Calculated properties

With rev-vdW-DF2 on r²SCAN+rVV10 geometries, we obtain for the reaction Si-O + H2O → Si-OH + H-O of one molecule with one Si-O bond in amorphous Si₄₂C₁₀O₆₄ cell representing H-free SiOC with 9 at.% C (one site chosen for a low-lying TS, d(Si–O) = 1.67 Å, ∠Si–O–Si = 133°, 4 O on the attacked Si, 2 Si on the leaving O) (remark: barely checked against measurements; the glass is a bond-switching model; probably about 0.2 eV too low, to judge by coupled cluster on molecules) a transition-state energy relative to the gas-phase molecule and pristine glass of -0.03 eV. With r²SCAN + a Boltzmann size-effect model, we obtain for Heusler MgNi2In [Fm-3m] ((110) top surface, current in that plane and perpendicular to [1-10], single crystal with fully diffuse surfaces) (remark: not checked against measurements; its bulk resistivity comes from a calculation that missed its lab check) a line resistivity at 295 K (5 nm CD, aspect ratio 1) of 22.0 μΩ-cm, a line resistivity at 295 K (10 nm CD, aspect ratio 1) of 14.9 μΩ-cm and a line resistivity at 295 K (20 nm CD, aspect ratio 1) of 10.8 μΩ-cm.